Calculations on tetragonal gallium phosphide [I4mm] (at 1.5 gigapascals) with LDA (VWN) yield a DOS at EF of 0.406 states/eV per atom and an average electron speed at the Fermi level of 7.931 10⁵ m/s.

With DFT (PBEsol), we obtain for tetragonal Pt₃FePd₄ [I4/mmm] (using the Ni₄FePt₃ cell parameters) (remark: doubtful) a DOS at EF of 1.018 states/eV per atom and an electron spin polarization in an energy window around EF of -12.25 %.

Calculations on C15 HfV2 [Fd-3m] with DFT (PBE) (remark: doubtful) yield a DOS at EF of 2.544 states/eV per atom.

With DFT (PBE), we obtain for monoclinic SnHgGa₂ [Cm] (using the HgPb₂Sn cell parameters) a DOS at EF of 0.516 states/eV per atom.

With PW91, we obtain for Nb2SeC [Imm2] a DOS at EF of 0.223 states/eV per atom and an average electron speed at the Fermi level of 3.659 10⁵ m/s.

With rVV10, we obtain for Cd4S2TeSe [P4mm] a DOS at EF of 0.126 states/eV per atom.

Calculations on cubic lanthanum nitride [Fm3̄m] (using the InN cell parameters) with DFT (PBE) yield a DOS at EF of 0.402 states/eV per atom, an average electron speed at the Fermi level of 6.922 10⁵ m/s, a polycrystalline shear modulus in the Voigt-Reuss-Hill approximation of 59.72 GPa, an E_VRH of 169.6 GPa, an elastic constant C11 of 624.9 GPa and an elastic constant C12 of 215.4 GPa.

Calculations on a sheet of TiMoS2Se2 with PBEsol+SOC (remark: doubtful) yield a DOS at EF of 0.511 states/eV per atom.

With DFT (PBE), we obtain for orthorhombic MoIrO₄ [Cmmm] (at 10 gigapascals) (remark: not the ground state) a DOS at EF of 0.356 states/eV per atom, an electron spin polarization in an energy window around EF of 23.21 % and a largest on-site spin moment of 0.565 μ_B.

Calculations on Zr3C [R-3c] (on the lattice of Zr3O) with DFT (PBEsol) yield a DOS at EF of 0.856 states/eV per atom.

Calculations on rhombohedral V₃TiO₆ [R3] (ε_biax = +1% in the (0001) plane, all other strains zero) with r2SCAN meta-GGA yield a DOS at EF of 0.644 states/eV per atom, an electron spin polarization in an energy window around EF of -2.51 % and a largest on-site spin moment of 1.584 μ_B.

With LDA (VWN)+SOC, we obtain for rhombohedral Al₂PSb [R3̄m] a DOS at EF of 0.378 states/eV per atom.

With DFT (PBEsol), we obtain for rock-salt scandium phosphide [Fm3̄m] a DOS at EF of 0.129 states/eV per atom, a polycrystalline shear modulus in the Voigt-Reuss-Hill approximation of 66.26 GPa, an E_VRH of 164.1 GPa, an elastic constant C11 of 241.6 GPa, an elastic constant C12 of 35.86 GPa and an elastic constant C44 of 48.99 GPa.

Calculations on trigonal V₃S₄Se₂ [P3̄m1] with r2SCAN meta-GGA yield a DOS at EF of 0.341 states/eV per atom, an electron spin polarization in an energy window around EF of 85.52 % and a largest on-site spin moment of 1.141 μ_B.

With r2SCAN meta-GGA, we obtain for cubic SiGe [Fm3̄m] a DOS at EF of 0.434 states/eV per atom and an average electron speed at the Fermi level of 14.06 10⁵ m/s.

Calculations on Cu3Au-type Ni₃Pt with DFT (PBEsol) yield a DOS at EF of 1.720 states/eV per atom, an average electron speed at the Fermi level of 2.256 10⁵ m/s, an electron spin polarization in an energy window around EF of -67.60 % and a largest on-site spin moment of 0.724 μ_B.